the reaction Ti(N(CH3)2)3Cp(g) + 1/2 Si2Cl6(g) → TiSi(s) + 4 C2H4(g) + 3 HCN(g) + 1/2 H2(g) + 3 HCl(g) / ωB97M-V with measured sublimation enthalpies and rev-vdW-DF2's formation energy of the solid (remark: this method missed its lab check) / reaction enthalpy at 298 K 8.18 eV
the reaction Ru(CO)5(g) + 3/2 AlH(CH3)2(g) → RuAl(s) + 1/2 Al(CH3)3(g) + 5 CO(g) + 3/2 CH4(g) / ωB97M-V with measured sublimation enthalpies and rev-vdW-DF2's formation energy of the solid (remark: this method missed its lab check) / reaction enthalpy at 298 K -1.28 eV
the reaction MoF5(g) + 17/8 Si2H6(g) → MoSi2(s) + 1/4 SiF4(g) + 2 SiF2(g) + 51/8 H2(g) / ωB97M(2) with measured sublimation enthalpies and rev-vdW-DF2's formation energy of the solid (remark: the same calculation in ωB97M-V missed its lab check) / reaction enthalpy at 298 K -6.20 eV
reaction Cu(P(CH3)3)Cp(g) + 15/2 N2O(g) → Cu(s) + P(CH3)3(g) + 5 CO(g) + 15/2 N2(g) + 5/2 H2O(g) / CCSD(T) with measured sublimation enthalpies / reaction enthalpy at 298 K -20.02 eV
the reaction 3 Al(CH3CH(CH2)CH3)3(g) + 2 Ni(PF3)4(g) → Ni2Al3(s) + 9/2 CH3CH(CH3)CH3(g) + 9/2 CH3C(CH2)CH3(g) + 8 PF3(g) / ωB97M(2) with measured sublimation enthalpies and rev-vdW-DF2's formation energy of the solid (remark: the same calculation in ωB97M-V missed its lab check) / reaction enthalpy at 298 K 4.71 eV
reaction Rh(EtCp)(CO)2(g) + 2 CH3OH(g) → Rh(s) + EtCpH(g) + 1/20 cyclo[C(CHCH3)CHCHCHCH](g) + 2 CO2(g) + 33/20 CH4(g), EtCpH: 1-ethylcyclopentadiene / CCSD(T) with measured sublimation enthalpies / reaction enthalpy at 298 K -1.98 eV
the reaction WBr5(g) + 5 Zn(C2H5)2(g) → W(s) + 5 Zn(C2H5)Br(g) + 5 C2H4(g) + 5/2 H2(g) / ωB97M-V with measured sublimation enthalpies (remark: this method missed its lab check) / reaction enthalpy at 298 K -2.15 eV
reaction Ir(CH2CHCH2)3(g) + 21/2 O2(g) → Ir(s) + 9 CO2(g) + 9/2 H2(g) + 3 H2O(g) / CCSD(T) with measured sublimation enthalpies / reaction enthalpy at 298 K -46.30 eV
the reaction Ti(N(CH3)2)4(g) + 2 SiH4(g) → TiSi2(s) + 4 HCN(g) + 6 H2(g) + 4 CH4(g) / ωB97M-V with measured sublimation enthalpies and rev-vdW-DF2's formation energy of the solid (remark: this method missed its lab check) / reaction enthalpy at 298 K 2.72 eV
reaction ScBr3(g) + 5/2 SiH2Cl2(g) → ScSi(s) + 3/2 SiBr2(g) + 5 HCl(g) / ωB97M-V with measured sublimation enthalpies and rev-vdW-DF2's formation energy of the solid (remark: this method missed its lab check) / reaction enthalpy at 298 K 6.06 eV
the reaction Ni(CH2CHCH2)2(g) → Ni(s) + 4/3 CH3CHCH2(g) + C2H2(g) / ωB97M(2) with measured sublimation enthalpies (remark: the same calculation in ωB97M-V missed its lab check) / reaction enthalpy at 298 K 1.82 eV
reaction 4 Al(CH3CH(CH2)CH3)3(g) + 9/2 [Cu(Me-amd)]2(g) → Cu9Al4(s) + 9 HMe-amd(g) + 12 CH3C(CH2)CH3(g) + 3/2 H2(g), HMe-amd: N,N'-dimethylacetamidine, Me-amd: N,N'-dimethylacetamidinate / ωB97M(2) with measured sublimation enthalpies and rev-vdW-DF2's formation energy of the solid (remark: the same calculation in ωB97M-V missed its lab check) / reaction enthalpy at 298 K 2.97 eV
reaction TaH3Cp2(g) + 2 SiH3N(CH3)2(g) → TaSi2(s) + 2 CpH(g) + 2 CH3NCH2(g) + 9/2 H2(g) / CCSD(T) with measured sublimation enthalpies and rev-vdW-DF2's formation energy of the solid / reaction enthalpy at 298 K 1.98 eV
reaction Co(iPr-dad)2(g) + AlH(CH3)2(g) → CoAl(s) + 14/3 CH3CCH(g) + 4 HCN(g) + 49/6 H2(g), iPr-dad: 1,4-diisopropyl-1,4-diazabutadiene / ωB97M-V with measured sublimation enthalpies and rev-vdW-DF2's formation energy of the solid (remark: this method missed its lab check) / reaction enthalpy at 298 K 13.98 eV
reaction 1/2 [CoCl2]2(g) + Si2Cl6(g) → Co(s) + 2 SiCl4(g) / ωB97M-V with measured sublimation enthalpies (remark: this method missed its lab check) / reaction enthalpy at 298 K -2.01 eV
the reaction Pt(CH3)3Cp(g) + 8 NH3(g) → Pt(s) + 8 HCN(g) + 15 H2(g) / CCSD(T) with measured sublimation enthalpies / reaction enthalpy at 298 K 12.34 eV
the reaction 2 Ru(Me-amd)2(CO)2(g) + 3 SiH3N(CH3)2(g) → Ru2Si3(s) + 4 CH3NCCH2(g) + 3 CH3NCH2(g) + 4 HCN(g) + 4 CO(g) + 12 H2(g), Me-amd: N,N'-dimethylacetamidinate / CCSD(T) with measured sublimation enthalpies and rev-vdW-DF2's formation energy of the solid / reaction enthalpy at 298 K 14.39 eV
reaction Ni(CH2CHCH2)2(g) + SiH2I2(g) → NiSi(s) + 3 C2H2(g) + 3 H2(g) + I2(g) / ωB97M(2) with measured sublimation enthalpies and rev-vdW-DF2's formation energy of the solid (remark: the same calculation in ωB97M-V missed its lab check) / reaction enthalpy at 298 K 6.73 eV
reaction Ru(C6H6)(chd)(g) + 3 [AlH(CH3)2]2(g) → RuAl6(s) + 2 C6H6(g) + H2(g) + 6 CH3(g) + 6 CH4(g), chd: 1,3-cyclohexadiene / ωB97M-V with measured sublimation enthalpies and rev-vdW-DF2's formation energy of the solid (remark: this method missed its lab check) / reaction enthalpy at 298 K 5.61 eV